Q: What does HISS + one-dimensional multiphonon theory with HSE06 coupling give for the Sn–W complex (Sn_{In}–W_{In}) in InGaZnO₄ in P2/m, no. 10 (ordered cations, on the In site with 6 O neighbours (mean 2.19 Å) and the In site with 6 O neighbours (mean 2.19 Å), spin 1 μB at q = +3 and 2 μB at q = +2, metastable configuration at q = +3) (remark: the pair isn't bound at some charges; from an extrapolated curve; such values missed their lab check badly, and real capture can be far faster)?
A: The electron capture cross section by direct multiphonon emission at room temperature for the defect in charge state +3 is 3.4e-14 cm².

Q: What does HSE06 on r2SCAN geometries give for a Ga atom (bonded to 4 O; 3.74 Å from the defect) at interstitial H (charge -1; as a hydroxyl; nearest metals Ga at 2.4 Å, Zn at 2.7 Å, Ga at 2.8 Å, Ga at 3.0 Å and Ga at 3.0 Å) in amorphous Ga-Zn oxide (Ga:Zn = 2:1) (remark: such values missed their lab check; a learned potential made the glass; metals trap two of the electrons)?
A: The ⁷¹Ga C_Q is 18.4 MHz.

Q: What does RPBE//rev-vdW-DF2 give for aluminum adatom on aluminum-precovered rhodium (111) (11.4 × 10¹⁴ preadsorbed atoms/cm²) (periodic surface cell of 1.57 square nanometres) (remark: the same calculation in rev-vdW-DF2 missed its lab check on clean surfaces; the surface itself rearranges; the layer has a lower arrangement that the search missed; the search may have missed a lower arrangement of the layer)?
A: The ΔE_form vs. Al(s) is -0.87 eV.

Task: estimate the r2SCAN+rVV10 result for the etch step (*N)2(*NH)SiF + H2O(g) → (*N)(*NH)SiF(OH) + *NH (H2O breaking the Si-N back bond (to *N)) on β-Si₃N₄(0001) slab covered with 6.0 F/nm² and 6.0 NH/nm² (lateral cell size: 1.50 nm²) (remark: charges from the smooth valence density).
Answer: net charge of the gas-derived atoms from Bader analysis of the adsorbed product state -0.33 e